Compound; Space group; System; Theory; Result
tetragonal SrRuNiSi2; I-4m2, no. 119; -; PBEsol; "density of states within about 0.2 eV of the Fermi level 0.392 states/eV per atom; shear modulus (Hill average) 70.91 GPa; Young's modulus (Hill average) 171.3 GPa; elastic constant C11 214.7 GPa; elastic constant C12 86.81 GPa; elastic constant C13 60.66 GPa"
NbW; Amm2; -; HSE06; density of states within about 0.2 eV of the Fermi level 0.583 states/eV per atom
tetragonal Hf2ZrCo3; P4/mmm, no. 123; (110) surface, 4.4 Å thick layer; PBEsol; "density of states within about 0.2 eV of the Fermi level 0.774 states/eV per atom; largest spin moment on one atom 0.000 μB"
BaRuIrAs2; -; (100) slab, thickness ~8 Å, Cu replacing the outermost Ru atoms; LDA; density of states within about 0.2 eV of the Fermi level 0.396 states/eV per atom
rhombohedral Ti4TaRu3Cu2; R3m, no. 160; (11-20) surface, 8.7 Å thick layer; HSE06; density of states within about 0.2 eV of the Fermi level 0.512 states/eV per atom
tetragonal Zr4NiGa; P4/mcc, no. 124; (101) surface, 6.1 Å thick layer; r2SCAN+rVV10; density of states within about 0.2 eV of the Fermi level 1.149 states/eV per atom
orthorhombic V3B4; Immm, no. 71; -; TM; density of states within about 0.2 eV of the Fermi level 0.402 states/eV per atom
monoclinic Ca3PdZn8; C2/m, no. 12; (100) surface, 8.7 Å thick layer; r²SCAN; density of states within about 0.2 eV of the Fermi level 0.476 states/eV per atom